Calculated properties

According to PW6B95-D3(BJ) on a saddle from the learned potential OrbMol-v2, the gas-phase abstraction pathway from RuOF4 + GeH3 to RuOF3 + GeH3F (remark: not checked against measurements; DFT didn't confirm this saddle) has a transition-state electronic energy relative to the separated reactants (doublet path) of -249.8 kJ/mol.